Simulation summary

We ran r2SCAN+D3(BJ) on a neutral S monovacancy (site 3 of 3) in ordered MoS₀.₇₅SeTe₀.₂₅ in Pm (24-atom supercell) and found that its average outward breathing displacement of the defect's nearest neighbours is -0.027 Å and its maximum displacement of a host atom from its unrelaxed position is 0.081 Å.

When a 2D sheet of ordered Sn₀.₅Ge₀.₅Bi₂Te₄ in C2/m (1L nanosheet) is calculated with HSE06@PBE, the computed minimum direct band gap is 1.290 eV.

We ran rev-vdW-DF2 on a 2D sheet of TaHfS₂Te₂ in P2/m (2 ML) and found that its electronic density of states near the Fermi level (within about 0.2 eV) is 0.521 states/eV per atom.

When a (110) slab of NiPt₂Co in Pmmm (6.4 Å thick) is calculated with PW91, the net magnetic moment μ is 0.90 μB/atom.